GGA-PBEsol gives the (111) surface of Bi3Ba in Pm-3m (8.8 Å thin film) a work function of 3.5 eV. DFT-LDA predicts that the (101) surface of BiZr2O2 in I4/mmm (3.5 Å thin film) has a work function of 3.5 eV.